Calculated properties

Within r2SCAN+rVV10, a free-standing (10-10) film of 13 cation layers cut from α (corundum, R-3c) Ga2O3 (indexed on a 5.0 × 5.0 × 13.4 Å cell, bare) (remark: not checked against measurements) is found to have a surface energy (mean of both faces) of 2.0 J/m², an energy relative to the bulk β (C2/m) phase of 325.9 meV per cation, an energy of the crystal that it was cut from relative to the bulk β (C2/m) phase of -1.3 meV per cation and a magnitude of the difference between its faces' vacuum levels of 0.00 eV.
The reaction La* + 3 F* + NH3(g) → La vacancy + LaF2(NH2)(g) + HF(g) at a top La atom (originally bonded to 9 F) on LaF3(0001) (1.33 nm² cell) was studied in RPBE//r2SCAN+rVV10 (remark: r2SCAN+rVV10 missed its lab check on which materials etch), where its overall reaction energy per atom removed equals 4.58 eV.
The reaction Ga(tfac)* + Cl* + Htfac(g) → Ga(tfac)2* + HCl(g) (tfac = trifluoroacetylacetonate) at a top Ga atom (originally bonded to 3 N and 2 Cl) on GaN(0001) with three Cl for every four top Ga atoms (in-plane supercell area: 1.05 nm2) was studied in ωB97M-V//r2SCAN+rVV10 (remark: not checked against measurements; a state may be metastable; crowded by its periodic images; the polar slab has an unscreened field), where its reaction energy of the ligand's uptake equals 2.91 eV.
a vacancy on the Ga site near the interface of HfO₂ and GaAs (110) (at 1.1 Å into GaAs off interface 2, the GaAs (110) lower face bordering HfO₂, with bonds to 3 As and 1 O) was studied in hybrid DFT (HSE06) (remark: one site in one model), where its net spin moment (charge state -2) equals 1 μB, its shortest distance across the vacancy, O-As (charge state -2) equals 3.46 Å and its largest Hirshfeld spin of one atom, on As (charge state -2) equals 0.50 μB.
The reaction SiH2Cl2(g) + H* → SiH2Cl* + HCl(g) (exchange with a surface group; the molecule's Si atom gives one of its own H atoms to the leaving group, and takes the surface's) at a surface Al atom on H-covered AlN(0001) (H on three of every four top atoms, 1.00 nm² cell) was studied in RPBE//r2SCAN+rVV10 (remark: not checked against measurements; other bonds change too), where its reaction energy (from the separated reactants to the separated products) equals -0.15 eV.
gaseous MoOCl(OEt) (name: chloro(ethoxo)oxomolybdenum) was studied in binary-encounter-Bethe (BEB) theory on G0W0 levels//ωB97X-D3(BJ) (remark: not checked against measurements), where its total electron-impact ionization cross section at 10 eV equals 0.144 Å², its total electron-impact ionization cross section at 12 eV equals 0.553 Å², its total electron-impact ionization cross section at 15 eV equals 2.34 Å², its total electron-impact ionization cross section at 20 eV equals 6.09 Å², its total electron-impact ionization cross section at 30 eV equals 11.4 Å² and its total electron-impact ionization cross section at 50 eV equals 16.0 Å².
Within DFT-PBEsol, neodymium-doped ZrO₂ in the polar Pca2_1 phase, Nd on 6.25% of cation sites with compensating V_O on 1.56% of O sites ((001) layer biaxially strained by -2%, one Zr₃₀Nd₂O₆₃ quasirandom cell, no configurational averaging) (remark: not checked against measurements) is found to have a mean static permittivity (at fixed strain) of 26.0, a static permittivity normal to the film (at fixed strain) of 29.9, a mean optical permittivity of 5.47, a static permittivity along the long axis a (at fixed strain) of 21.5, a static permittivity along b (at fixed strain) of 26.5 and a static permittivity along the polar axis c (at fixed strain) of 29.9.
Within DFT (r2SCAN), an Rh atom dissolved interstitially in amorphous Ge₂As₃Se₅ (q = 0 e, averaged over the simulation cells) (remark: a learned potential made the glass) is found to have a Bader charge of Rh (at the transition state of migration) of -0.02 e, a net spin moment (at the transition state of migration) of 1 μB, a distance from Rh to its nearest atom (at the transition state of migration) of 2.28 Å and a strain energy of the glass (at the transition state of migration) of 0.38 eV.
Within RPBE, H diffusion along the coincidence interface between Ir (111) and the N-terminated (0001) face of WC-type TaN (periodic interface cell with 16:13 surface cells, 13.9° between the lattices, TaN strain 2.7% × 2.7%) (remark: the same calculation in r2SCAN missed its lab check; an idealized interface) is found to have a migration barrier of the interstitial H (along [-101]) of 0.77 eV and a migration barrier of the interstitial H (along [1-21]) of 0.77 eV.
Within ωB97M-V/C-PCM//B3LYP-D4, the breaking of the Si-Ge bond in a cluster model of SiGe, SiH₂(GeH₃)-GeH₃, on reaction with OH⁻ in the aqueous phase (no further explicit waters, etchant at 1 mol/L, associative path) (remark: this method missed its lab check; the change with temperature is unreliable; with so few waters the barrier may be far off; ωB97M-V's barriers for Ge and SiGe are far above those from measured etch rates) is found to have a log10 of the Eyring rate per bond in s⁻¹ (80 °C, 1 mol/L of etchant) of 8.6.
Within r2SCAN+rVV10, GeO₂(110) (rutile, initially clean) + 1.9 HBr(ads) per nm² (in-plane supercell area: 1.07 nm2) (remark: from a provisional projection; sensitive to the slab's thickness) is found to have a mean ICOHP of the intact back bonds to Ge before the modification (surface O bonded to 1 H of the added atoms) of -7.64 eV and a mean ICOHP of the intact back bonds to Ge after the modification (surface O bonded to 1 H of the added atoms) of -5.27 eV.
InSb (space group No. 216) (pure shear stress on the (111) plane in the [1̄1̄2] direction) was studied in DFT-PBEsol, where its true shear stress (at 21% shear strain) equals 3.64 GPa, its true shear stress (at 24.5% shear strain) equals 3.96 GPa, its true shear stress (at 26.7% shear strain) equals 4.01 GPa, its true shear stress (at 28% shear strain) equals 4.00 GPa, its true shear stress (at 29.8% shear strain) equals 3.90 GPa and its true shear stress (at 31.5% shear strain) equals 3.60 GPa.
Within PBEsol ΔSCF on r2SCAN+rVV10 geometries, a surface In atom (bonded to 5 O, and to N of the adsorbate; 1.1 Å below the adsorbate-free surface's top heavy atom; one of 2 alike) beside the adsorbed product of the step O-H* + Sn(NMe2)4 → O-Sn(NMe2)3* + HNMe2 on bixbyite-phase In₂O₃(111) after hydroxylation, with 3.4 OH/nm² in bridging positions (surface coverage 0.56 nm⁻²) (remark: its lab check passed, but had no case like this; its calibration, in a metal, may not carry over; the product may have lower forms) is found to have a core-level In 3d5/2 binding energy (from the vacuum level of the adsorbate-free surface, calibrated to one measured line) of 448.10 eV.
Substitutional C on the Al site neighboring substitutional Mg on the Al site in α-Al₂O₃ (charge +1, spin 1/2, about C1 symmetry, nucleus: C with 3 O at 1.29 to 1.30 Å, part of the defect, 2.85 Å from the atom with the most spin) was studied in DD-PBE0 on HSE06 geometries, where its isotropic ¹³C hyperfine coupling a equals -0.07 MHz, its axial ¹³C hyperfine coupling b (A∥ = a + 2b) equals 0.86 MHz and its net spin on the atom (in its Voronoi cell) equals 0.000 electrons.
The band of the O-H stretch of weakly hydrogen-bonded OH bonded to two Hf (the higher in wavenumber of 2 such; 2 modes per cell) at the reacting site after the step O-H* + HfCl4 → O-HfCl3* + HCl on HfO₂ (amorphous, surface OH: 6.7 nm⁻²) (slab model with a cell area of 1.2 nm²) was studied in DFT-PBEsol (remark: not checked against measurements; one small patch, and a learned potential made the glass; the product may have lower forms; rough, from few k-points), where its infrared intensity (per cell, summed over both in-plane directions) equals 430 km/mol.
an extra Ar atom in amorphous Ta36Si14N50 (mean over cells, without zero-point energy) was studied in PBEsol on rescaled r2SCAN geometries (remark: not checked against measurements; the glass itself settled at a site, which makes this unsure; a most stable site has a host atom moved to another place, and a lower one may have been missed; a learned potential made the glass), where its solution energy at the most stable site (per atom, from Ar gas) equals 2.33 eV.